Calculated properties

DFT-PBE gives alpha-caustic soda [Cmcm, orthorhombic] (-1.5% uniaxial strain along [010]) (remark: without LO-TO splitting) a highest zone-center phonon of 3715 cm-1.
DFT-PBEsol predicts that K$_{3}$TaNb$_{2}$O$_{9}$ [Cm, monoclinic] (+1% biaxial strain in the (100) plane) (remark: doubtful) has a hole mass (harmonic mean over directions) of 1.797 m_e.
DFT-PBE predicts that Rb2Pd3Te4 [Fddd] has a calculated smallest direct gap of 0.566 eV.
MACE-MPA-0 (machine-learned potential) gives BaCaRu$_{2}$O$_{6}$ [Imm2, orthorhombic] a volume of 12.7 Å³/atom.
DFT (LDA) gives NbNiGe2Si2 [C2] (remark: doubtful: it includes the strain energy of another functional's geometry) a formation energy of -0.08 eV/atom.
DFT-PBE predicts that Ta$_{3}$CN$_{2}$ [Amm2, orthorhombic] (-1% biaxial strain in the (001) plane) has a volume of 11.6 Å³/atom.
DFT-PBE predicts that ZrTaCN [P3m1, trigonal] has a density of states within about 0.2 eV of the Fermi level of 0.218 states/eV per atom and a mean Fermi velocity of 5.326 10⁵ m/s.
optB88-vdW gives rock salt tantalum(IV) carbide [Fm$\bar{3}$m, cubic] a density of states within about 0.2 eV of the Fermi level of 0.321 states/eV per atom and a mean Fermi velocity of 9.472 10⁵ m/s.
DFT-r2SCAN predicts that NbP$_{2}$ (niobium diphosphide) [I4/mmm, tetragonal] has a volume of 14.4 Å³/atom.
DFT-PBE gives Fe$_{2}$BSb [P2$_{1}$, monoclinic] (+2.25% biaxial strain in the (001) plane) a volume of 14.3 Å³/atom.
rev-vdW-DF2 predicts that CdTeMoO$_{6}$ [P$\bar{4}$2$_{1}$m, tetragonal] (+2.4% biaxial strain in the (001) plane) has a strain normal to the (001) plane of -1.657 %.
vdW-DF-C09 gives ScRuGe [P$\bar{6}$2m, hexagonal] a volume of 16.0 Å³/atom.
DFT-PBEsol gives body-centered cubic lanthanum metal a density of states within about 0.2 eV of the Fermi level of 2.779 states/eV per atom and a mean Fermi velocity of 3.201 10⁵ m/s.
DFT-r2SCAN predicts that TaVO$_{5}$ [Pm, monoclinic] (at 6 GPa) has an electron effective mass of 1.35 m_e.
DFT-PBE predicts that Pb$_{2}$HfTiO$_{6}$ [P4mm, tetragonal] (remark: doubtful) has an electron effective mass of 1.07 m_e.
DFT-PBE predicts that MgSi$_{2}$ [R$\bar{3}$m, rhombohedral] (+1.6% uniaxial strain along [0001]) has a calculated band gap of 0.00 eV.